Computed values

HSE run on PdNi4 in I4/m, (110) surface, 8.0 Å film (remark: doubtful: the run may have ended in a false, metastable or unconverged electronic or spin state) finished: density of states within about 0.2 eV of the Fermi level = 0.223 states/eV per atom, spin polarisation near the Fermi level = -5.00 %, largest spin moment on one atom = 1.107 μB
GGA-PBEsol run on (11-20) Mg3La2Zn3 surface in R3m, d_slab = 10.0 Å finished: density of states within about 0.2 eV of the Fermi level = 0.605 states/eV per atom
r²SCAN run on CaLa2P, (11-20) film, about 8 Å thick (on the ordered crystal's own axes) finished: density of states within about 0.2 eV of the Fermi level = 1.174 states/eV per atom
r²SCAN run on KFeF3 in Pm-3m (remark: doubtful: the run may have ended in a false, metastable or unconverged electronic or spin state) finished: density of states within about 0.4 eV of the Fermi level = 0.652 states/eV per atom
r²SCAN run on Cu3AsS4 in Pmn21, substitutional Pt impurity at the As site (PtAs), substituted fraction x = 1/4 finished: density of states within about 0.4 eV of the Fermi level = 0.278 states/eV per atom
GGA-PBEsol run on Cs2AuH5 in I4mm finished: formation energy = -0.21 eV per atom
r²SCAN run on YAgAl in P-62m finished: lattice constant a = 7.236 Å, lattice constant c = 4.216 Å, density = 5.830 g/cm³, mean distance to the nearest neighbour = 2.836 Å, mean distance from Ag to its 9 nearest neighbours = 2.913 Å
HSE06+D3(BJ) run on In4Ga4SSe7 in P1, neutral S-on-Se antisite (site 1 of 7), 32-atom cell, from the pure elements (remark: doubtful: it includes the strain energy of another functional's geometry) finished: formation energy = -0.10 eV
GGA-PBEsol run on Sc3Zn8Al in R3m, substitutional Si impurity at the Al site (SiAl), substituted fraction x = 1/4 (remark: doubtful) finished: substitution energy = 0.51 eV
r²SCAN run on K2NaBi in P63/mmc finished: hole mass (harmonic mean over directions) = 0.616 m_e
GGA-PBEsol run on Na3CoO2 in P42/mnm finished: net magnetic moment = 0.33 μB per atom
GGA-PBEsol run on SrAuSbSe3 in P21/m, neutral Au-site vacancy (VAu), 24-atom host supercell finished: density of states within about 0.4 eV of the Fermi level = 0.121 states/eV per atom